Within r2SCAN-D4/SMD//B3LYP-D4 with no outer waters, the aqueous conversion of [Co(C2H6O7P2)(H2O)4]⁺ (octahedral, singlet, ligand bound by 2 phosphoryl O, protonated at alcohol O and phosphoryl O ×2) to [Co(C2H6O7P2)(H2O)5]⁺ (octahedral, singlet, ligand bound by 1 phosphoryl O, protonated at alcohol O and phosphoryl O ×2) (balanced by liquid water; ligand, in any protonation state: 1-hydroxyethane-1,1-diphosphonate) (remark: not checked against measurements) is found to have a Gibbs energy change under standard-state conditions at 25 °C of 26.8 kJ/mol.
the aqueous conversion of [Bi(C2H3O2)(H2O)6]²⁺ (dodecahedral, singlet, ligand bound by 2 carboxyl O) to [Bi(C2H3O2)(H2O)5]²⁺ (capped trigonal prismatic, singlet, ligand bound by 2 carboxyl O) (balanced by liquid water; ligand, in any protonation state: acetate) was studied in PBE0-D3(BJ)/SMD//B3LYP-D4 with no outer waters (remark: not checked against measurements), where its Gibbs energy change under standard-state conditions at 25 °C equals 1.8 kJ/mol.
the aqueous conversion of [Cd(NO3)(H2O)5]⁺ (distorted pentagonal bipyramidal, singlet, ligand bound by 2 O) to [Cd(NO3)(H2O)5]⁺ (octahedral, singlet, ligand bound by 1 O) (ligand, in any protonation state: nitrate) was studied in LC-ωPBE-D3(BJ)/SMD//B3LYP-D4 with no outer waters (remark: not checked against measurements), where its Gibbs energy change under standard-state conditions at 25 °C equals 6.2 kJ/mol.
Within ωB97M-V/SMD//B3LYP-D4 with no outer waters, the aqueous conversion of [CeBr(H2O)8]²⁺ (tricapped trigonal prismatic, doublet) to [CeBr(H2O)6]²⁺ (pentagonal bipyramidal, doublet) (balanced by liquid water) (remark: not checked against measurements) is found to have a Gibbs energy change under standard-state conditions at 25 °C of 19.7 kJ/mol.
the aqueous conversion of [Co(C2O4)2(H2O)2]²⁻ (octahedral, quartet, ligand bound by 4 carboxyl O) to [Co(C2O4)2(H2O)]²⁻ (trigonal bipyramidal, quartet, ligand bound by 4 carboxyl O) (balanced by liquid water; ligand, in any protonation state: oxalate) was studied in PBE0-D3(BJ)/SMD//B3LYP-D4 with no outer waters (remark: not checked against measurements), where its Gibbs energy change under standard-state conditions at 25 °C equals 2.8 kJ/mol.
the aqueous conversion of [Ce(C3H2O4)(H2O)8]⁺ (tricapped trigonal prismatic, doublet, ligand bound by 1 carboxyl O) to [Ce(C3H2O4)(H2O)5]⁺ (capped trigonal prismatic, doublet, ligand bound by 2 carboxyl O) (balanced by liquid water; ligand, in any protonation state: malonate) was studied in ωB97M-V/SMD//B3LYP-D4 with no outer waters (remark: not checked against measurements), where its Gibbs energy change under standard-state conditions at 25 °C equals -7.0 kJ/mol.
the aqueous conversion of [Sc(NH3)(OH)(H2O)4]²⁺ (octahedral, singlet) to [Sc(NH3)(OH)(H2O)5]²⁺ (pentagonal bipyramidal, singlet) (balanced with H2O(l)) was studied in r2SCAN-D4/SMD//B3LYP-D4 with no outer waters (remark: not checked against measurements), where its Gibbs energy change under standard-state conditions at 25 °C equals 9.6 kJ/mol.
Within PBE0-D3(BJ)/SMD//B3LYP-D4 with no outer waters, the aqueous conversion of [Ag(C3H2O4)(H2O)2]⁻ (roughly seesaw, singlet, ligand bound by 2 carboxyl O) to [Ag(C3H2O4)(H2O)]⁻ (trigonal planar, singlet, ligand bound by 2 carboxyl O) (balanced by liquid water; ligand, in any protonation state: malonate) (remark: not checked against measurements) is found to have a Gibbs energy change under standard-state conditions at 25 °C of -4.7 kJ/mol.
Within ωB97M-V/SMD//B3LYP-D4 with 12 explicit outer waters and a learned potential's vibrations, the aqueous conversion of [In(NH2OH)3(H2O)3]³⁺ (octahedral, singlet, ligand bound by 3 O on N, protonated at amine N ×3) to [In(NH2OH)3(H2O)4]³⁺ (pentagonal bipyramidal, singlet, ligand bound by 3 O on N, protonated at amine N ×3) (balanced by liquid water; ligand, in any protonation state: hydroxylamine) (remark: not checked against measurements; unsure by about 10 kJ/mol) is found to have a Gibbs energy change under standard-state conditions at 25 °C of 14.0 kJ/mol.
the aqueous conversion of [Cu(CH2N5)(H2O)5]⁺ (octahedral, doublet, ligand bound by 1 ring N) to [Cu(CH2N5)(H2O)4]⁺ (square pyramidal, doublet, ligand bound by 1 ring N) (balanced by liquid water; ligand, in any protonation state: 5-aminotetrazolate) was studied in r2SCAN-D4/SMD//B3LYP-D4 with no outer waters (remark: not checked against measurements), where its Gibbs energy change under standard-state conditions at 25 °C equals 1.2 kJ/mol.
the aqueous conversion of [Ga(C4H5NO2)(OH)(H2O)4]²⁺ (octahedral, singlet, ligand bound by 1 carbonyl O, protonated at amide N) to [Ga(C4H4NO2)(H2O)5]²⁺ (octahedral, singlet, ligand bound by 1 amide N) (balanced by liquid water; ligand, in any protonation state: succinimidate) was studied in ωB97M-V/SMD//B3LYP-D4 with 12 explicit outer waters and a learned potential's vibrations (remark: not checked against measurements; unsure by about 10 kJ/mol), where its Gibbs energy change under standard-state conditions at 25 °C equals 12.0 kJ/mol.
Within ωB97M-V/SMD//B3LYP-D4 with 12 explicit outer waters and a learned potential's vibrations, the aqueous conversion of [VO2(C4H6O6)(H2O)3]⁺ (octahedral, singlet, ligand bound by 1 carboxyl O, protonated at alcohol O ×2 and carboxyl O ×2) to [VO(C4H5O6)(OH)(H2O)2]⁺ (octahedral, singlet, ligand bound by 1 alcohol O and 1 carboxyl O, protonated at alcohol O and carboxyl O ×2) (balanced by liquid water; ligand, in any protonation state: L-tartrate) (remark: not checked against measurements; unsure by about 10 kJ/mol) is found to have a Gibbs energy change under standard-state conditions at 25 °C of 16.0 kJ/mol.
the aqueous conversion of [ZnCl(OH)(H2O)2] (distorted tetrahedral, singlet) to [ZnCl(OH)(H2O)] (trigonal planar, singlet) (balanced with H2O(l)) was studied in r2SCAN-D4/SMD//B3LYP-D4 with no outer waters (remark: not checked against measurements), where its Gibbs energy change under standard-state conditions at 25 °C equals 27.3 kJ/mol.
the aqueous conversion of [TaO(C2H4NO2)(OH)2(H2O)] (octahedral, singlet, ligand bound by 1 amine N and 1 carboxyl O) to [Ta(C2H5NO2)(OH)5] (octahedral, singlet, ligand bound by 1 carboxyl O, protonated at amine N) (balanced by liquid water; ligand, in any protonation state: glycinate) was studied in ωB97M-V/SMD//B3LYP-D4 with 12 explicit outer waters and a learned potential's vibrations (remark: not checked against measurements; unsure by about 10 kJ/mol), where its Gibbs energy change under standard-state conditions at 25 °C equals 18.0 kJ/mol.
the aqueous conversion of [Ru(C2H7O7P2)(H2O)5]²⁺ (octahedral, doublet, ligand bound by 1 phosphoryl O, protonated at alcohol O and phosphoryl O ×3) to [Ru(C2H7O7P2)(H2O)4]²⁺ (octahedral, doublet, ligand bound by 2 phosphoryl O, protonated at alcohol O and phosphoryl O ×3) (balanced by liquid water; ligand, in any protonation state: 1-hydroxyethane-1,1-diphosphonate) was studied in ωB97M-V/SMD//B3LYP-D4 with no outer waters (remark: not checked against measurements), where its Gibbs energy change under standard-state conditions at 25 °C equals -5.0 kJ/mol.
Within LC-ωPBE-D3(BJ)/SMD//B3LYP-D4 with no outer waters, the aqueous conversion of [Pd(SO4)(H2O)3] (square planar, singlet, ligand bound by 1 sulfuryl O) to [Pd(SO4)(H2O)2] (square planar, singlet, ligand bound by 2 sulfuryl O) (balanced by liquid water; ligand, in any protonation state: sulfate) (remark: not checked against measurements) is found to have a Gibbs energy change under standard-state conditions at 25 °C of -1.4 kJ/mol.
Within ωB97M-V/SMD//B3LYP-D4 with no outer waters, the aqueous conversion of [Cu(C3H4N2)(H2O)3]⁺ (roughly seesaw, singlet, ligand bound by 1 ring N, protonated at ring N) to [Cu(C3H4N2)(H2O)2]⁺ (T-shaped, singlet, ligand bound by 1 ring N, protonated at ring N) (balanced by liquid water; ligand, in any protonation state: pyrazole) (remark: not checked against measurements) is found to have a Gibbs energy change under standard-state conditions at 25 °C of -8.2 kJ/mol.
Within ωB97M-V/SMD//B3LYP-D4 with no outer waters, the aqueous conversion of [Zn(C2O4)(OH)(H2O)2]⁻ (distorted trigonal bipyramidal, singlet, ligand bound by 2 carboxyl O) to [Zn(C2O4)(OH)(H2O)]⁻ (tetrahedral, singlet, ligand bound by 2 carboxyl O) (balanced by liquid water; ligand, in any protonation state: oxalate) (remark: not checked against measurements) is found to have a Gibbs energy change under standard-state conditions at 25 °C of -1.8 kJ/mol.
the aqueous conversion of [Bi(C3H4N2)(OH)(H2O)5]²⁺ (distorted pentagonal bipyramidal, singlet, ligand bound by 1 ring N, protonated at ring N) to [Bi(C3H4N2)(OH)(H2O)3]²⁺ (square pyramidal, singlet, ligand bound by 1 ring N, protonated at ring N) (balanced by liquid water; ligand, in any protonation state: imidazole) was studied in LC-ωPBE-D3(BJ)/SMD//B3LYP-D4 with no outer waters (remark: not checked against measurements), where its Gibbs energy change under standard-state conditions at 25 °C equals -19.8 kJ/mol.
Within LC-ωPBE-D3(BJ)/SMD//B3LYP-D4 with no outer waters, the aqueous conversion of [B(OH)4]⁻ (tetrahedral, singlet) to [BO(OH)2]⁻ (trigonal planar, singlet) (balanced with H2O(l)) (remark: not checked against measurements) is found to have a Gibbs energy change under standard-state conditions at 25 °C of 10.6 kJ/mol.
Within LC-ωPBE-D3(BJ)/SMD//B3LYP-D4 with no outer waters, the aqueous conversion of [Cu(NO3)(OH)(H2O)3] (square pyramidal, doublet, ligand bound by 1 O) to [Cu(NO3)(OH)(H2O)4] (octahedral, doublet, ligand bound by 1 O) (balanced by liquid water; ligand, in any protonation state: nitrate) (remark: not checked against measurements) is found to have a Gibbs energy change under standard-state conditions at 25 °C of 16.0 kJ/mol.
Within PBE0-D3(BJ)/SMD//B3LYP-D4 with no outer waters, the aqueous conversion of [Cu(C7H6N2)(OH)(H2O)4]⁺ (octahedral, doublet, ligand bound by 1 ring N, protonated at ring N) to [Cu(C7H6N2)(OH)(H2O)2]⁺ (square planar, doublet, ligand bound by 1 ring N, protonated at ring N) (balanced by liquid water; ligand, in any protonation state: benzimidazole) (remark: not checked against measurements) is found to have a Gibbs energy change under standard-state conditions at 25 °C of -8.2 kJ/mol.
the aqueous conversion of [WO3(C2H4NO2)(OH)]²⁻ (distorted octahedral, singlet, ligand bound by 1 amine N and 1 carboxyl O) to [WO2(C2H4NO2)(OH)3]²⁻ (octahedral, singlet, ligand bound by 1 amine N) (balanced by liquid water; ligand, in any protonation state: glycinate) was studied in ωB97M-V/SMD//B3LYP-D4 with no outer waters (remark: not checked against measurements), where its Gibbs energy change under standard-state conditions at 25 °C equals 22.2 kJ/mol.
the aqueous conversion of [In(NO3)(H2O)5]²⁺ (octahedral, singlet, ligand bound by 1 O) to [In(NO3)(H2O)5]²⁺ (pentagonal bipyramidal, singlet, ligand bound by 2 O) (ligand, in any protonation state: nitrate) was studied in LC-ωPBE-D3(BJ)/SMD//B3LYP-D4 with no outer waters (remark: not checked against measurements), where its Gibbs energy change under standard-state conditions at 25 °C equals -1.5 kJ/mol.